Calculations on a (100) slab of Li3ClI2 (space group Imm2, #44) (6.4 Å film) with HSE06 hybrid DFT yield a γ_surf of 0.1 J m⁻².

Calculations on a (11-20) slab of U2PN2 (space group P-3m1, #164) (7.5 Å film) with r2SCAN meta-GGA (remark: doubtful: it includes the strain energy of another functional's geometry) yield a γ_surf of 1.5 J m⁻².

Calculations on a (101) slab of Ti3FeIr2 (space group P4/mmm, #123) (11.2 Å film) with PET-OMat-S (machine-learned potential) yield a γ_surf of 2.3 J m⁻².

With MS0, we obtain for a (110) slab of Cd2SPo (space group I-42d, #122) (6.7 Å film) (remark: doubtful: it includes the strain energy of another functional's geometry) a γ_surf of 0.3 J m⁻².

Calculations on the (100) surface of Ba2TaS2Se2 (space group I4/mmm) (7.2 Å film) with HSE06 hybrid DFT (remark: doubtful: it includes the strain energy of another functional's geometry) yield a γ_surf of 0.5 J m⁻².

With r2SCAN meta-GGA, we obtain for a (11-20) slab of SrCa2Zn2Ga2 (space group R-3m, #166) (6.7 Å film) a γ_surf of 0.9 J m⁻².

With r2SCAN meta-GGA, we obtain for a (11-20) slab of Cs5AuAs2 (space group R-3m, #166) (9.2 Å film) a γ_surf of 0.3 J m⁻².

With rMS-RPBEl, we obtain for a (010) slab of Cs2PbSbH (space group P21/m, #11) (7.0 Å film) (remark: doubtful: it includes the strain energy of another functional's geometry) a γ_surf of 0.2 J m⁻².